When orthorhombic Cd2SnGeP4 (Aem2, #39) is calculated with r²SCAN, the mean electron effective mass is 0.08 m_e.